DFT results

Ga2Al2B3As7 in I-4m2 by PBEsol (remark: without LO-TO splitting) -> highest zone-center phonon 598 cm⁻¹
Cu2 Sc1 Te4 Y1 in P2/m, monoclinic by optB88-vdW (remark: without LO-TO splitting) -> highest zone-center phonon 209 cm⁻¹
Cu2 O6 Si1 Sn1 in Pmm2, orthorhombic by rVV10 (remark: not the ground state; without LO-TO splitting) -> highest zone-center phonon 863 cm⁻¹
Hf1 La2 Mg1 O6 in R-3, rhombohedral by r2SCAN (remark: without LO-TO splitting) -> highest zone-center phonon 718 cm⁻¹
Fr2GeCl4 in I4/mmm by HSE06 (remark: without LO-TO splitting) -> highest zone-center phonon 183 cm⁻¹
Cl4 Se1 Te3 Zr2 in Cm, monoclinic, +3% shear strain between [100] and [010] by r2SCAN (remark: without LO-TO splitting) -> highest zone-center phonon 280 cm⁻¹
MgCu2SnTe4 in I-42m by PBEsol (remark: without LO-TO splitting) -> highest zone-center phonon 267 cm⁻¹
AlScIn2N4 in R-3m by PBEsol (remark: without LO-TO splitting) -> highest zone-center phonon 633 cm⁻¹
Ag1 F5 Fr1 in C2/m, monoclinic by HSE06 (remark: without LO-TO splitting) -> highest zone-center phonon 620 cm⁻¹
Bi2 O8 Sb1 V1 in I-4, tetragonal, at 20 GPa by r2SCAN (remark: without LO-TO splitting) -> highest zone-center phonon 823 cm⁻¹
C2 Si3 in Cm, monoclinic by PBEsol (remark: without LO-TO splitting) -> highest zone-center phonon 1001 cm⁻¹
Lu1 S4 Ta1 in C2/c, monoclinic by HSE12+SOC (remark: without LO-TO splitting) -> highest zone-center phonon 451 cm⁻¹